Simulation summary

Calculations on Sn₄PbCdSe₆ (space group #12) with GGA-PBEsol yield an optical reflectance for 589 nm light of 59.89 %, an index of refraction at 589 nm of 4.670, an extinction coefficient k at 589 nm of 3.797, an index of refraction at 193 nm of 1.226 and an extinction coefficient k at 193 nm of 1.595.

With PET-MAD-S 1.6 (machine-learned potential), we obtain for RbRaF₆ (space group #147) a bulk modulus of 34 GPa.

Calculations on MgHfPtZn (space group #131) (+3.6% equibiaxial strain in (001), other strain components zero) with GGA-PBEsol yield a density of electronic states g(E) within roughly 0.2 eV on either side of the Fermi level of 0.481 states/eV per atom, an E_strain of 35.06 meV per atom and an avg. in-plane stress (+ = tension) of 8.476 GPa.

With r²SCAN, we obtain for Cu₄Al (space group #198) (biaxial ε∥ = +3%, (001) plane) (remark: doubtful) an extinction coefficient k at 589 nm of 4.141.